Simulation summary

With r²SCAN with semicore states, we obtain for an O atom (bonded to 3 In and 1 Zn at 2.05 to 2.15 Å) in amorphous InGaZnO4 of low density (5.53 g/cm³) (defect-free, quenched sample 6) (remark: such values missed their lab check; a learned potential made the glass) a ¹⁷O QCC (C_Q) of -2.91 MHz.

Calculations on an O atom (bonded to 2 In and 2 Zn; 3.57 Å from the defect) at interstitial H (charge -1; as H on metal; nearest metals In at 1.9 Å, Ga at 2.0 Å, Ga at 2.1 Å, Ga at 2.8 Å and Zn at 3.4 Å) in amorphous In-Ga-Zn oxide (In:Ga:Zn = 4:2:3) with HSE06 on r²SCAN geometries (remark: such values missed their lab check; a learned potential made the glass; usually not the lowest form at this charge) yield a ¹⁷O QCC (C_Q) of 3.22 MHz.

With HSE06 on r²SCAN geometries, we obtain for an O atom (bonded to 1 Ga and 2 Zn; 3.28 Å from the defect) at interstitial H (charge +1; as a hydroxyl; nearest metals Zn at 2.3 Å, Ga at 2.4 Å, Ga at 2.8 Å, Zn at 3.0 Å and Zn at 3.1 Å) in a-GaZnO (Ga:Zn = 1:2) (remark: such values missed their lab check; a learned potential made the glass; includes a lasting rearrangement of the glass) a ¹⁷O QCC (C_Q) of 5.43 MHz.

Calculations on an O atom (bonded to 2 In, 1 Ga and 1 Zn; 2.87 Å from the defect) at an O vacancy holding one H (charge +1; as H on metal; the missing O was bonded to 1 In, 1 Ga and 1 Zn; nearest metals Zn at 1.8 Å, Ga at 2.0 Å, In at 2.7 Å, Zn at 3.3 Å and Zn at 3.4 Å) in amorphous In-Ga-Zn oxide (In:Ga:Zn = 5:1:6) with LAK on r²SCAN geometries (remark: such values missed their lab check; a learned potential made the glass) yield a ¹⁷O QCC (C_Q) of 2.53 MHz.

Calculations on an O atom (bonded to 2 In and 2 Zn at 1.96 to 2.31 Å) in In-Ga-Zn oxide (amorphous, 4:1:1 metal atomic ratio) (sample 4, generated by quenching, no defect introduced) with HSE06 on r²SCAN geometries (remark: such values missed their lab check; a learned potential made the glass) yield a ¹⁷O QCC (C_Q) of 1.09 MHz.

Calculations on an O atom (neighbours Zn at 2.02 Å (which has 4 O), In at 2.18 Å (6 O), In at 2.19 Å (5 O), In at 2.23 Å (6 O); 2.67 Å from the defect) at interstitial H (charge -1; as H on metal; nearest metals Zn at 1.7 Å, Zn at 1.8 Å, In at 2.2 Å, Zn at 3.3 Å and Zn at 3.3 Å) in a-InZnO (In:Zn = 1:1) with LAK on r²SCAN geometries (remark: such values missed their lab check; a learned potential made the glass; usually not the lowest form at this charge; includes a lasting rearrangement of the glass) yield a ¹⁷O QCC (C_Q) of 1.73 MHz and an EFG asymmetry parameter η of 0.69.

Calculations on an O atom (bonded to 3 In at 2.10 to 2.24 Å) in In-Ga-Zn oxide (amorphous, 3:1:2 metal atomic ratio) (sample 1, generated by quenching, no defect introduced) with HSE06 on r²SCAN geometries (remark: such values missed their lab check; a learned potential made the glass) yield a ¹⁷O QCC (C_Q) of 5.02 MHz.

Calculations on an O atom (neighbours In at 2.04 Å (which has 6 O), In at 2.06 Å (5 O), In at 2.07 Å (3 O); 3.63 Å from the defect) at an O vacancy (charge 0; the missing O was bonded to 4 In; nearest metals In at 1.8 Å, In at 2.2 Å, In at 2.3 Å, In at 2.4 Å and Ga at 3.6 Å) in a-InGaO (In:Ga = 3:1) with LAK on r²SCAN geometries (remark: such values missed their lab check; a learned potential made the glass) yield a ¹⁷O QCC (C_Q) of 4.31 MHz and an EFG asymmetry parameter η of 0.64.

Calculations on an O atom (bonded to 3 Ga; 3.17 Å from the defect) at an O vacancy holding one H (charge +1; as H on metal; the missing O was bonded to 1 In and 2 Ga; nearest metals Zn at 2.0 Å, In at 2.3 Å, Ga at 2.7 Å, Ga at 3.1 Å and Ga at 3.4 Å) in amorphous In-Ga-Zn oxide (In:Ga:Zn = 1:4:1) with HSE06 on r²SCAN geometries (remark: such values missed their lab check; a learned potential made the glass; includes a lasting rearrangement of the glass) yield a ¹⁷O QCC (C_Q) of 6.71 MHz.

With LAK on r²SCAN geometries, we obtain for an O atom (bonded to 2 Ga and 1 Zn; 3.67 Å from the defect) at an O vacancy (charge +2; the missing O was bonded to 4 Ga; nearest metals Ga at 1.9 Å, Ga at 2.1 Å, Ga at 2.2 Å, Ga at 2.4 Å and Ga at 3.6 Å) in a-GaZnO (Ga:Zn = 5:1) (remark: such values missed their lab check; a learned potential made the glass) a ¹⁷O QCC (C_Q) of 5.30 MHz.

Calculations on an O atom (bonded to 4 In; 3.05 Å from the defect) at an O vacancy (charge +2; the missing O was bonded to 3 In; nearest metals In at 2.5 Å, In at 2.7 Å, In at 2.8 Å, In at 2.9 Å and In at 3.6 Å) in In2O3 in the amorphous phase with r2SCAN (remark: such values missed their lab check; a learned potential made the glass) yield a ¹⁷O QCC (C_Q) of -1.28 MHz and an EFG asymmetry parameter η of 0.53.

Calculations on an O atom (bonded to 3 Ga; 3.45 Å from the defect) at interstitial H (charge -1; as a hydroxyl; nearest metals Ga at 2.4 Å, Zn at 2.4 Å, Ga at 2.7 Å, Ga at 2.9 Å and Ga at 2.9 Å) in amorphous Ga-Zn oxide (Ga:Zn = 2:1) with r2SCAN (remark: such values missed their lab check; a learned potential made the glass; metals trap two of the electrons, and in HSE06 such forms are almost never as stable as charge +1; includes a lasting rearrangement of the glass) yield a ¹⁷O QCC (C_Q) of 5.49 MHz and an EFG asymmetry parameter η of 0.58.

Calculations on an O atom (bonded to 1 In, 1 Ga and 1 Zn; 2.86 Å from the defect) at interstitial H (charge +1; as a hydroxyl; nearest metals Zn at 2.3 Å, Zn at 2.5 Å, Ga at 2.5 Å, In at 2.9 Å and Ga at 3.0 Å) in In-Ga-Zn oxide (amorphous, 1:1:2 metal atomic ratio) with HSE06 on r²SCAN geometries (remark: such values missed their lab check; a learned potential made the glass) yield a ¹⁷O QCC (C_Q) of 5.87 MHz.

With LAK on r²SCAN geometries, we obtain for an O atom (bonded to 2 In, 1 Ga and 1 Zn; 2.65 Å from the defect) at an O vacancy (charge +2; the missing O was bonded to 3 In; nearest metals In at 2.1 Å, In at 2.4 Å, In at 2.5 Å, Ga at 3.1 Å and Zn at 3.5 Å) in amorphous In-Ga-Zn oxide (In:Ga:Zn = 5:1:3) (remark: such values missed their lab check; a learned potential made the glass) a ¹⁷O QCC (C_Q) of 2.95 MHz.

With r2SCAN, we obtain for an O atom (bonded to 1 In and 3 Zn; 3.77 Å from the defect) at interstitial H (charge -1; as a hydroxyl; nearest metals Zn at 2.5 Å, Zn at 2.6 Å, In at 2.7 Å, In at 2.9 Å and Zn at 2.9 Å) in In-Ga-Zn oxide (amorphous, 2:1:3 metal atomic ratio) (remark: such values missed their lab check; a learned potential made the glass; it may ionize in a larger cell; metals trap two of the electrons, and in HSE06 such forms are almost never as stable as charge +1) a ¹⁷O QCC (C_Q) of 2.35 MHz and an EFG asymmetry parameter η of 0.25.

Calculations on an O atom (bonded to 2 In and 1 Ga; 3.17 Å from the defect) at an O vacancy (charge 0; the missing O was bonded to 1 In and 2 Ga; nearest metals Ga at 1.4 Å, Ga at 2.0 Å, In at 2.1 Å, Ga at 3.4 Å and Ga at 3.4 Å) in a-InGaO (In:Ga = 1:2) with r2SCAN (remark: such values missed their lab check; a learned potential made the glass) yield a ¹⁷O QCC (C_Q) of 5.13 MHz and an EFG asymmetry parameter η of 0.64.

With HSE06 on r²SCAN geometries, we obtain for an O atom (bonded to 2 In and 2 Zn; 3.69 Å from the defect) at interstitial H (charge -1; as H on metal; nearest metals Zn at 1.6 Å, Zn at 1.6 Å, In at 2.7 Å, Zn at 3.1 Å and Zn at 3.2 Å) in In-Ga-Zn oxide (amorphous, 1:3:6 metal atomic ratio) (remark: such values missed their lab check; a learned potential made the glass; usually not the lowest form at this charge; includes a lasting rearrangement of the glass) a ¹⁷O QCC (C_Q) of -3.53 MHz.

With r2SCAN, we obtain for an O atom (neighbours In at 2.03 Å (which has 5 O), In at 2.03 Å (3 O), In at 2.12 Å (5 O); 2.92 Å from the defect) at an O vacancy holding one H (charge +1; as H on metal; the missing O was bonded to 1 In and 2 Zn; nearest metals In at 1.8 Å, Zn at 2.1 Å, Zn at 2.7 Å, In at 3.6 Å and In at 3.6 Å) in a-InZnO (In:Zn = 5:1) (remark: such values missed their lab check; a learned potential made the glass) a ¹⁷O QCC (C_Q) of 5.74 MHz and an EFG asymmetry parameter η of 0.30.

With r2SCAN, we obtain for an O atom (bonded to 2 In and 1 Ga at 1.86 to 2.12 Å) (the higher in coupling of 2 such) in a-InGaO (In:Ga = 2:1) (sample 2, generated by quenching, no defect introduced) (remark: such values missed their lab check; a learned potential made the glass) a ¹⁷O QCC (C_Q) of 5.27 MHz and an EFG asymmetry parameter η of 0.47.

Calculations on an O atom (neighbours Ga at 1.80 Å (which has 4 O), Ga at 1.80 Å (4 O); 2.68 Å from the defect) at an O vacancy holding one H (charge -1; as H on metal; the missing O was bonded to 3 Ga; nearest metals Ga at 1.6 Å, In at 1.8 Å, Ga at 2.1 Å, Ga at 3.1 Å and Ga at 3.4 Å) in a-InGaO (In:Ga = 1:5) with r2SCAN (remark: such values missed their lab check; a learned potential made the glass; metals trap two of the electrons, and in HSE06 such forms are almost never as stable as charge +1) yield a ¹⁷O QCC (C_Q) of 5.31 MHz and an EFG asymmetry parameter η of 0.86.

Calculations on an O atom (bonded to 2 In, 1 Ga and 1 Zn; 2.92 Å from the defect) at interstitial H (charge -1; as H on metal; nearest metals Zn at 1.8 Å, In at 1.9 Å, Zn at 2.4 Å, In at 3.3 Å and Zn at 3.4 Å) in amorphous In-Ga-Zn oxide (In:Ga:Zn = 2:1:2) with r2SCAN (remark: such values missed their lab check; a learned potential made the glass; usually not the lowest form at this charge) yield a ¹⁷O QCC (C_Q) of -2.00 MHz and an EFG asymmetry parameter η of 0.37.

With r2SCAN, we obtain for an O atom (of a hydroxyl; neighbours Zn at 1.98 Å (which has 4 O), Zn at 2.09 Å (4 O), Zn at 2.13 Å (5 O); H at 1.026 Å; 1.03 Å from the defect) at interstitial H (charge +1; as a hydroxyl; nearest metals Zn at 2.3 Å, Zn at 2.3 Å, Zn at 2.5 Å, Zn at 2.5 Å and In at 2.6 Å) in a-InZnO (In:Zn = 1:3) (remark: such values missed their lab check; a learned potential made the glass) a ¹⁷O QCC (C_Q) of -3.11 MHz and an EFG asymmetry parameter η of 0.63.

Calculations on an O atom (bonded to 2 Ga and 1 Zn at 1.82 to 1.98 Å) (the higher in coupling of 2 such) in a-GaZnO (Ga:Zn = 1:1) (sample 2, generated by quenching, no defect introduced) with r²SCAN with semicore states (remark: such values missed their lab check; a learned potential made the glass) yield a ¹⁷O QCC (C_Q) of 5.51 MHz.

Calculations on an O atom (bonded to 4 In at 2.10 to 2.41 Å) in In-Ga-Zn oxide (amorphous, 2:1:1 metal atomic ratio) (sample 5, generated by quenching, no defect introduced) with HSE06 on r²SCAN geometries (remark: such values missed their lab check; a learned potential made the glass) yield a ¹⁷O QCC (C_Q) of 1.93 MHz.

With LAK on r²SCAN geometries, we obtain for an O atom (bonded to 4 In and 1 Ga; 2.96 Å from the defect) at interstitial H (charge -1; as H on metal; nearest metals Ga at 1.6 Å, In at 1.8 Å, Ga at 3.3 Å, In at 3.3 Å and In at 3.5 Å) in a-InGaO (In:Ga = 1:1) (remark: such values missed their lab check; a learned potential made the glass; usually not the lowest form at this charge; includes a lasting rearrangement of the glass; the sign means little, as η is near 1) a ¹⁷O QCC (C_Q) of 1.80 MHz.